DFT results

PbH3BCl5NSi in P21/m was studied in r²SCAN+rVV10, where its electron effective mass m* equals 0.91 m_e.
rhombohedral Be₂Mg₃Se₂Te₃ in #160 (on the lattice of Be2Cd3Se2Te3) was studied in DFT-PBEsol, where its electron effective mass m* equals 0.21 m_e.
rhombohedral NaRhS₂ in #166 was studied in HLE17, where its electron effective mass m* equals 0.47 m_e.
Within DFT-PBEsol, fergusonite lutetium tantalate in #15 is found to have an electron effective mass m* of 1.52 m_e.
tetragonal CdS (cadmium sulfide) in #119 (on the lattice of MnS) was studied in v2-sregTM, where its electron effective mass m* equals 0.16 m_e. In the lab, unstrained CdS (phase not stated) shows an electron mass of 0.21 m_e (weighted average over directions).
tetragonal Li₂AlGaSe₄ in #82 was studied in PBEsol+SOC, where its electron effective mass m* equals 0.25 m_e.
Within DFT (r2SCAN), orthorhombic AgCNS in Pnnm (+3% biaxial strain in the (001) plane) is found to have an electron effective mass m* of 0.82 m_e.
monoclinic SrZrSbPO₈ in #8 (on the lattice of SrZrSbAsO8) was studied in AM05, where its electron effective mass m* equals 0.90 m_e.
triclinic ZnAs₂F₁₂ in #2 (at 4.5 GPa) was studied in rev-vdW-DF2, where its electron effective mass m* equals 0.73 m_e.
Within hybrid DFT (HSE06), SrS3 in Aea2 (-1.2% biaxial strain in the (001) plane) (remark: doubtful: two programs disagree under PBEsol) is found to have an electron effective mass m* of 0.78 m_e.
alpha-lithium nitride (-2.4% biaxial strain in the (0001) plane) was studied in DFT (LDA), where its electron effective mass m* equals 0.35 m_e.
Within DFT-PBEsol, hexagonal BaAl₂O₄ (barium aluminate) in #182 (+2.4% uniaxial strain along [0001]) is found to have an electron effective mass m* of 0.43 m_e.